DFT results

Al3Ga6Cu4Ni2 (110) (No. 123), spin polarization neglected by r2SCAN meta-GGA => surface energy 1.2 J/m²